Computed values

ZrAuAl [F4̄3m]; DFT (LDA) (remark: without LO-TO splitting); ω_max(Γ): 264 cm⁻¹
Cd₃HgZn₂Te₆ [Cm]; DFT-PBEsol (remark: without LO-TO splitting); ω_max(Γ): 178 cm⁻¹
Ba₃Hf₂O₇ [I4/mmm], (100) in-plane biaxial strain of -1.5%; DFT-PBEsol (remark: without LO-TO splitting); ω_max(Γ): 710 cm⁻¹
rock-salt YN [Fm-3m], +1.5% biaxial strain in the (001) plane, other dimensions held; vdW-DF (remark: without LO-TO splitting); ω_max(Γ): 175 cm⁻¹
Ta₂WN₃ [Amm2]; DFT-PBEsol (remark: without LO-TO splitting); ω_max(Γ): 599 cm⁻¹
TiNbAl [P63/mmc], +3.6% shear strain between [11-20] and [1-100]; DFT (r2SCAN) (remark: without LO-TO splitting); ω_max(Γ): 363 cm⁻¹
TaNb2Cr2Mo [Cmmm]; DFT-PBEsol (remark: without LO-TO splitting); ω_max(Γ): 262 cm⁻¹
Ti₂PtAl₃ [Cmmm]; DFT-PBEsol (remark: without LO-TO splitting); ω_max(Γ): 356 cm⁻¹
CsAgO₂ [C2/c]; r²SCAN+D3(BJ) (remark: without LO-TO splitting); ω_max(Γ): 595 cm⁻¹
MgHf₂Ti [P4/mmm]; DFT-PBEsol (remark: without LO-TO splitting); ω_max(Γ): 244 cm⁻¹
PtZnGe₄N₄ [P4₂/mcm]; hybrid DFT (HSE06) (remark: without LO-TO splitting); ω_max(Γ): 1180 cm⁻¹
In₂Al₂N₃P [Cm], +1.5% strain along [001], no Poisson relaxation; DFT (r2SCAN) (remark: without LO-TO splitting); ω_max(Γ): 676 cm⁻¹
CaAgRhH6 [F-43m], +1.5% uniaxial strain along [001]; DFT-PBEsol (remark: without LO-TO splitting); ω_max(Γ): 1903 cm⁻¹
AlB₃N₄ [P4̄3m], 8 GPa; DFT-PBEsol (remark: without LO-TO splitting); ω_max(Γ): 1046 cm⁻¹
ZnPSeS₂ [C2/m]; rVV10 (remark: without LO-TO splitting); ω_max(Γ): 523 cm⁻¹
CaIrCoSi₂ [I4̄m2]; vdW-DF2 (remark: without LO-TO splitting); ω_max(Γ): 383 cm⁻¹